{"formula": "tetragonal Na3TaS4 (sodium tetrathiotantalate)", "sg": "P-421c, tetragonal", "xc": "r2SCANh", "formation energy [eV/atom]": -1.4}
{"formula": "orthorhombic MgScTiS4", "sg": "Imma, orthorhombic", "xc": "DFT-r2SCAN", "formation energy [eV/atom]": -1.8}